Calculated properties

Task: estimate the DD-PBE0 on HSE06 geometries result for $\mathrm{B_{C}}$-$\mathrm{O_{C}}$ in cubic diamond (carbon) (charge 0, spin 1/2, about Cs symmetry, nucleus: C with 4 C at 1.48 to 1.55 Å, 1.48 Å from the atom with the most spin).
Answer: isotropic ¹³C hyperfine coupling a -26.0 MHz, axial ¹³C hyperfine coupling b (A∥ = a + 2b) 1.14 MHz and net spin on the atom (in its Voronoi cell) -0.002 electrons

Q: What does PBEsol on HSE06 geometries give for $\mathrm{C_{B}}$-$\mathrm{C_{B}}$ in h-boron nitride (at the measured lattice, charge +1, spin 1/2, about C2v symmetry, nucleus: C with 3 N at 1.39 Å, part of the defect and with the most spin, mean of 2 alike)?
A: The isotropic ¹³C hyperfine coupling a is 26.4 MHz, the axial ¹³C hyperfine coupling b (A∥ = a + 2b) is 34.6 MHz and the net spin on the atom (in its Voronoi cell) is 0.276 electrons.

Q: What does DFT-HSE06 give for $\mathrm{B_{Si}}$-$\mathrm{Mg_{Si}}$ in 4H-silicon carbide (#186) (4H polytype, charge +1, spin 1, on the quasi-cubic site of Si and the quasi-cubic site of Si, about C1 symmetry, nucleus: C with 4 Si at 1.88 to 1.90 Å, 2.93 Å from the atom with the most spin)?
A: The isotropic ¹³C hyperfine coupling a is 6.48 MHz, the axial ¹³C hyperfine coupling b (A∥ = a + 2b) is 3.09 MHz, the net spin on the atom (in its Voronoi cell) is 0.055 electrons, the net s spin on the atom (in its PAW sphere) is 0.003 electrons and the net p spin on the atom (in its PAW sphere) is 0.033 electrons.

Task: estimate the DD-PBE0 on HSE06 geometries result for C on Ge's site next to N on Ge's site in diamond-cubic Ge (Fd-3m) (at the measured lattice, charge -2, spin 1/2, about C1 symmetry, nucleus: C with 1 N at 1.24 Å and 2 Ge at 2.05 to 2.10 Å, part of the defect, 4.3 Å from the atom with the most spin) (remark: probably depends on the cell's size).
Answer: isotropic ¹³C hyperfine coupling a 2.58 MHz, axial ¹³C hyperfine coupling b (A∥ = a + 2b) -0.15 MHz and net spin on the atom (in its Voronoi cell) 0.003 electrons

Task: estimate the r²SCAN on HSE06 geometries result for the $\mathrm{C_{O}}$ defect in bixbyite indium oxide (charge +3, spin 1/2, about C1 symmetry, nucleus: C with 2 O at 1.28 Å and 1 In at 2.12 Å, part of the defect, 2.12 Å from the atom with the most spin) (remark: this charge is never the stable one; in a test radical the isotropic part was over 25% off the all-electron value).
Answer: isotropic ¹³C hyperfine coupling a 112 MHz and axial ¹³C hyperfine coupling b (A∥ = a + 2b) 8.01 MHz